{"formula": "WO2(OH)-NHWO2OH cluster (model of an oxidised tungsten nitride surface) at the second transition state of aqueous W-N cleavage by H3PO4", "case": "3 further explicit waters, etchant at 1 mol/L, a path on which the metal first binds the new group; at this point: W-O forms", "xc": "ωB97M-V/SMD//B3LYP-D4", "W-N Wiberg bond order (bond to the leaving group)": 0.47, "q_IAO(central W) [e]": 2.06, "IAO partial charge of the leaving nitrogen atom [e]": -0.94, "Wiberg bond order (WBO) of the forming tungsten–oxygen bond": 0.07}
{"formula": "the second transition state in the aqueous cleavage of the W-N bond of WO2(OH)-NHWO2OH (a cluster model of the oxidised surface of a nitride of W) by H2O2 (keeping its O-O bond)", "case": "3 further explicit waters, etchant at 1 mol/L, a path on which the metal first binds the new group; at this point: W-N breaks", "xc": "ωB97M-V/SMD//B3LYP-D4", "W-N Wiberg bond order (bond to the leaving group)": 0.04, "q_IAO(central W) [e]": 2.08, "IAO partial charge of the leaving nitrogen atom [e]": -0.92}